tetragonal VMnGa₂ in P4/mmm, no. 123; r2SCAN; Mn quadrupolar coupling magnitude 20.4 MHz; highest Mn NQR frequency 6.12 MHz; main component V_zz of the EFG tensor at Ga -6.17 ×10²¹ V/m²; electric field gradient asymmetry η at the gallium nucleus 0.65; Ga quadrupolar coupling magnitude 25.5 MHz; highest Ga NQR frequency 13.6 MHz
tetragonal Ba₂Au₄Zn₃Ge in P4̄m2, no. 115; r2SCAN; mean Bader atomic volume of barium 25.5 Å^3; mean Bader atomic volume of gold 26.9 Å^3; mean Bader atomic volume of zinc 15.9 Å^3; mean Bader atomic volume of germanium 19.9 Å^3